Calculated properties

Crystal, Case, Method, Shortest nonbonded distance from adsorbate As to surface N [Å], Largest change in As-H bond length on adsorption [Å]
AsH3 on β-Si3N4(0001) with surface coverages of 6.0 NH2/nm² and 6.0 NH/nm², "adsorbed without dissociation, 0.67/nm²", r2SCAN+rVV10, 3.30, 0.008